At the DFT-PBEsol level, antimony substituting for tellurium (Sb_{Te}) in a sheet of molybdenum ditelluride (7.14% Sb substitution) (remark: doubtful) shows an E_vac − EF of 4.95 eV. At the DFT-PBE level, the (112̄0) surface of PtCoO₂ delafossite (t_film = 7.0 Å) shows an E_vac − EF of 4.45 eV. At the DFT (LDA) level, the (001) surface of Cu₂As (P4/nmm) (t_film = 11.9 Å) shows an E_vac − EF of 5.13 eV. At the DFT-PBE level, the (101̄0) surface of W₂Ta (P3̄m1) (t_film = 11.8 Å) shows an E_vac − EF of 4.21 eV. According to DFT-PBE, the (100) surface of SnSiO₄ (C2) (t_film = 5.0 Å) has an E_vac − EF of 7.14 eV. At the DFT (LDA) level, the (010) surface of TiTaAl₄ (Amm2) (t_film = 3.9 Å) shows an E_vac − EF of 4.39 eV. At the DFT-r2SCAN level, the (101̄0) surface of C14 HfAl₂ (P6₃/mmc) (t_film = 13.5 Å) shows an E_vac − EF of 3.90 eV. According to DFT-PBE, the (110) surface of antifluorite magnesium plumbide (t_film = 19.6 Å) (remark: doubtful) has an E_vac − EF of 3.65 eV. According to DFT-HSE06, the (001) surface of arsenopyrite-type RuSbTe (t_film = 9.1 Å) has an E_vac − EF of 4.51 eV. According to DFT (LDA), the (001) surface of tetragonal tungsten disilicide (t_film = 15.6 Å) has an E_vac − EF of 4.65 eV. In experiments on WSi2 (I4/mmm), the work function is 4.62 eV. According to DFT-PBE, the (100) surface of Co₂NiSi₆ (Immm) (t_film = 5.7 Å) has an E_vac − EF of 4.88 eV. At the rev-vdW-DF2 level, the (010) surface of HfTiN₂ (Pmmn) (t_film = 8.8 Å) shows an E_vac − EF of 2.62 eV. At the DFT-PBEsol level, the (100) surface of GeSi₂C₂Sn (Imm2) (t_film = 9.3 Å) shows an E_vac − EF of 4.40 eV. At the DFT (LDA) level, the (110) surface of L10 PtZn (t_film = 10.2 Å) shows an E_vac − EF of 4.78 eV. According to DFT-PBEsol, the (010) surface of MnFe₃ (Cmmm) (t_film = 7.9 Å) (remark: doubtful) has an E_vac − EF of 4.92 eV. At the DFT-r2SCAN level, the (110) surface of Sc₂Ta₂GaAs (F222) (t_film = 11.4 Å) shows an E_vac − EF of 3.61 eV.